Computed values

NiPt (space group R-3m)
functional: r²SCAN
Vzz at the Ni nucleus: -2.68 ×10²¹ V/m²
ηQ(Ni): 0.00
Ni quadrupolar coupling magnitude: 10.5 MHz
highest nuclear quadrupole resonance frequency of nickel: 5.25 MHz

Au8Zn3Ga2 (space group Cmmm)
functional: r²SCAN
Vzz at the Ga nucleus: 2.25 ×10²¹ V/m²
ηQ(Ga): 0.08
Ga quadrupolar coupling magnitude: 9.31 MHz
highest nuclear quadrupole resonance frequency of gallium: 4.66 MHz

MnPd5Cu2 (space group I4/mmm)
functional: r²SCAN
Vzz at the Mn nucleus: -1.03 ×10²¹ V/m²
ηQ(Mn): 0.00
Mn quadrupolar coupling magnitude: 8.23 MHz
highest nuclear quadrupole resonance frequency of manganese: 2.47 MHz
Vzz at the Cu nucleus: 1.96 ×10²¹ V/m²
ηQ(Cu): 0.63

colquiriite-type LiCaCrF6
functional: r²SCAN+U
Vzz at the Li nucleus: -0.022 ×10²¹ V/m²
ηQ(Li): 0.00
Li quadrupolar coupling magnitude: 0.022 MHz
highest nuclear quadrupole resonance frequency of lithium: 0.011 MHz
Vzz at the Ca nucleus: -1.06 ×10²¹ V/m²
ηQ(Ca): 0.00

Pd3BiAs (space group Immm)
functional: r²SCAN
Vzz at the Bi nucleus: 23.0 ×10²¹ V/m²
ηQ(Bi): 0.21
Bi quadrupolar coupling magnitude: 235 MHz
highest nuclear quadrupole resonance frequency of bismuth: 39.0 MHz
Vzz at the As nucleus: 0.99 ×10²¹ V/m²
ηQ(As): 0.53

K2AtBr (space group R-3m)
functional: r²SCAN+rVV10
Vzz at the K nucleus: 0.061 ×10²¹ V/m²
ηQ(K): 0.00
K quadrupolar coupling magnitude: 0.088 MHz
highest nuclear quadrupole resonance frequency of potassium: 0.044 MHz
Vzz at the At nucleus: 10.4 ×10²¹ V/m²
ηQ(At): 0.00

Ti4NbSiSb2 (space group I4/mcm)
functional: r²SCAN
Vzz at the Ti nucleus: 0.88 ×10²¹ V/m²
ηQ(Ti): 0.58
Ti quadrupolar coupling magnitude: 5.28 MHz
highest nuclear quadrupole resonance frequency of titanium: 1.09 MHz
Vzz at the Si nucleus: 3.91 ×10²¹ V/m²
ηQ(Si): 0.00

monocalcium phosphate (CaH4P2O8) (space group P-1)
functional: r²SCAN
Vzz at the Ca nucleus: -2.57 ×10²¹ V/m²
ηQ(Ca): 0.69
Ca quadrupolar coupling magnitude: 2.54 MHz
highest nuclear quadrupole resonance frequency of calcium: 0.516 MHz